Simulation summary

Compound, Symmetry, Theory, Result
Rb3Ni2MnCl9, P4/mmm, r²SCAN+U+rVV10, largest atomic moment 4.39 μB; magnetisation 0.00 T; lead of parallel spins over the best other order -106 meV per magnetic atom
FeBe5, F-43m, r2SCAN meta-GGA, largest atomic moment 2.30 μB; magnetisation 0.00 T; size of the spin polarisation at Fermi level 0.0 %; lead of parallel spins over the best other order -63 meV per magnetic atom